Calculated properties

r2SCAN+rVV10 gives interstitial As in Ge4SeS3 (P-1) (an ordered alloy) (remark: this charge state isn't settled) an arsenic Bader net charge at a total defect charge of +1 of 0.06 e.
r²SCAN gives Asᵢ in cubic Zn₃MgSe₄ (P4̄3m, No. 215) (chemically ordered alloy) (remark: the guest may have taken a host atom's site) an arsenic Bader net charge at a total defect charge of +3 of 0.60 e.